bare (0001)-oriented cobalt surface, ordered monolayer of the phosphonic acid C10H6F17O3P (R-PO(OH)2 → RPO3* + H2, R = 1H,1H,2H,2H-perfluorodecyl)
functional: optB88-vdW on rev-vdW-DF2 geometries
remark: this kind of calculation missed its lab check
grafting density giving the lowest per-molecule energy (of 2.72, 3.17 and 3.81): 3.81 molecules/nm²